Calculated properties

Compound & Space group & System & Functional & Result & measured \\
\hline
RbKAgSb & Ama2 & - & r²SCAN & density 4.057 g/cm³; mean distance to the nearest neighbour 3.181 Å; lattice constant a 6.413 Å; lattice constant b 8.401 Å; lattice constant c 10.76 Å; mean distance from Rb to its 15 nearest neighbours 3.978 Å & - \\
Cs$_2$KRhCl$_6$ & Fm$\bar{3}$m & - & r²SCAN & density 3.426 g/cm³; mean distance to the nearest neighbour 2.698 Å; lattice constant a 10.64 Å; mean distance from the K site to its 6 nearest neighbours 2.965 Å & - \\
magnesia & P4$_2$/mnm & - & r²SCAN & density 2.722 g/cm³; mean distance to the nearest neighbour 1.948 Å; lattice constant a 5.490 Å; lattice constant c 3.263 Å; mean distance from the Mg site to its 4 nearest neighbours 1.970 Å & MgO (periclase, Fm-3m): density = 3.6 g/cm³ (298 K) \\
chromium hexafluoride & R$\bar{3}$ & under an applied pressure of 1 GPa & r2SCAN+rVV10 & density 3.436 g/cm³; mean distance to the nearest neighbour 1.725 Å; shortest distance from Cr to its first shell of neighbours 1.725 Å; longest distance from Cr to its first shell of neighbours 1.725 Å & - \\